With GFN1-xTB (tight binding), we obtain for AgCuBr2 (R3m) (+0.75% uniaxial strain along [0001]) a volume of 28 Å³ per atom.
With GFN1-xTB (tight binding), we obtain for SiSn (Fm-3m) a volume of 20 Å³ per atom.